First-principles data

- orthorhombic tetrabromophosphonium tribromide (Pnma), (011) surface, terminated by half a layer of Br, with Br, Br, PBr, Br, Br, PBr, Br, Br, 2 Br and Br beneath, from the bulk band edges: r2SCAN+rVV10 E$_{vac}$ − E$_{VBM}$ 6.35 eV
- rhombohedral Sr$_3$ZnPtO$_6$ (R$\bar{3}$c), Li replacing Sr: r2SCAN with HSE06 band edges (remark: further charges may be stable) luminescence band width at 300 K for capture of an electron by the defect with charge 0 0.54 eV
- Ag4SiO4 (P42/n), Ag vacancy, in equilibrium with the phases into which the crystal would decompose: r2SCAN with HSE06 band edges (remark: further charges may be stable) formation energy (charge 0, Fermi level at VBM) 1.46 eV, formation energy (charge -1, Fermi level at VBM) 1.96 eV
- spinel nickel orthogermanate, (111) surface, terminated by half a layer of Ni, with 4 O beneath: r2SCAN+U occupied surface-state energy relative to the VBM 0.30 eV, offset of the empty surface band minimum below the bulk CBM 1.03 eV, direction-averaged surface stress (tensile positive) -1.0 N/m
- dehydroxylated pyrophyllite (Al$_2$Si$_4$O$_{11}$), N replacing O, site 2i at 0.4 0.18 0.63, in the growth that favours it most: r2SCAN+rVV10 with HSE06 band edges defect formation enthalpy with the Fermi energy at midgap 1.70 eV
- orthorhombic CaFeGaO$_4$ (Cmcm), (001) surface, terminated by half a layer of CaO$_2$, with FeGaO$_2$, CaO$_2$, FeGaO$_2$, CaO$_2$, FeGaO$_2$, CaO$_2$ and FeGaO$_2$ beneath: r2SCAN+U vertical relaxation of surface oxygen (negative towards the centre of the slab) -0.60 Å, vertical relaxation of surface calcium (negative towards the centre of the slab) -0.10 Å
- tetragonal Al$_2$SiTe (I$\bar{4}$2d), Al vacancy: r2SCAN+rVV10 with HSE06 band edges number of unpaired electrons per defect of charge +1 0.00, number of unpaired electrons per defect of charge -1 0.00, number of unpaired electrons per defect of charge -2 1
- triclinic Nb$_2$MoO$_8$ (P1), Mo vacancy: r2SCAN with HSE06 band edges number of unpaired electrons per defect of charge +2 0.00, number of unpaired electrons per defect of charge +1 1, number of unpaired electrons per defect of charge 0 0.00, number of unpaired electrons per defect of charge -1 1, number of unpaired electrons per defect of charge -2 2, number of unpaired electrons per defect of charge -6 0.00
- rhombohedral zirconium disulphide (R$\bar{3}$m), P replacing S, site 6c at 0 0 0.38: r2SCAN+rVV10 with HSE06 band edges (+/0) level relative to the valence band maximum 0.37 eV, (+/0) level's depth below the conduction band minimum 1.27 eV, (0/-) level relative to the valence band maximum 0.61 eV, (0/-) level's depth below the conduction band minimum 1.02 eV
- tetragonal Li$_5$TlO$_4$ (P4$_2$/nmc), Dy replacing Tl: r2SCAN with HSE06 band edges (remark: 4f levels left out) (+/0) level relative to the valence band maximum 0.88 eV, (+/0) level's depth below the conduction band minimum 2.42 eV
- monoclinic Ca$_3$Ag$_4$In$_2$ (C2/m), (20$\bar{1}$) surface, terminated by half a layer of Ca, with In beneath: r2SCAN workfunction 3.47 eV
- double perovskite NaPr$_2$IrO$_6$, (001) surface, terminated by 2 O, with NaIr beneath, from the bulk band edges: r2SCAN (remark: 4f levels left out) E$_{vac}$ − E$_{VBM}$ 5.03 eV
- tetragonal CaSn$_4$Te$_5$ (I4/mmm), (112) surface, terminated by half a layer of CaTe, with SnTe beneath, from the bulk band edges: r2SCAN+rVV10 conduction band minimum below the vacuum level 3.54 eV
- orthorhombic rubidium calcium tribromide (Pnma), (100) surface, terminated by 2 Br, with Rb beneath: r2SCAN+rVV10 occupied surface-state energy relative to the VBM 0.51 eV, direction-averaged surface stress (tensile positive) 0.1 N/m
- Ba6Pt2Au (P-31m): r2SCAN+rVV10 layer thickness between outermost atomic planes 3.33 Å, single-layer strain on separation from the parent crystal 0.6 %, layer-to-layer distance in the crystal 7.55 Å, shortest distance between atoms in adjacent layers 4.80 Å
- orthorhombic Cu$_2$HgSnSe$_4$ (Pmn2$_1$), (100) surface, HgSnSe$_2$-terminated, with Cu$_2$Se$_2$ beneath: r2SCAN+rVV10 workfunction 5.18 eV